crystal	symmetry	functional	result
XeF4	P21/c	r2SCAN+rVV10	energy separation ΔE to the next valence band 0.49 eV
Ru2ScSn2	Pmmn	DFT (r2SCAN)	position of the reflectivity dip 410 nm; reflectance at the dip 41 %
AgAuSr2	P2_1/m	DFT (r2SCAN)	bulk modulus B 36 GPa
InLaSb2	P4/mmm	r2SCAN+rVV10	ρλ figure of merit along the worst transport axis 16.5 ×10⁻¹⁶ Ω m²